DFT results

r²SCAN+rVV10 run on H-terminated Ge(111) (one H per surface Ge atom), etch step (*Ge)SiH2(OH) → *GeH + SiH(OH)(g) (SiH(OH) leaving), lateral cell size: 1.25 nm² finished: d(Ge–H) of the new bond in the product = 1.54 angstrom
r²SCAN+rVV10 run on Si0.5Ge0.5(100)-(2×1) surface, each dimer atom capped by one Cl, etch step H(g) → H (on the site's own Ge), with the surface's Ge-Si and Ge-Cl parted, and Si-Cl formed (the first reaction of H• near the Ge-Si back bond of (*Si)GeCl3; once the site has reacted with 2 Cl2), Ge site, starting bonds (Å): Cl 2.17, Cl 2.17, Cl 2.17, Si 2.52, cell 1.22 nm² (remark: includes the strain of a crowded layer; one random arrangement of the alloy; the path was followed in a higher electronic state) finished: bond length of the newly formed Ge–H bond in the product state = 1.52 angstrom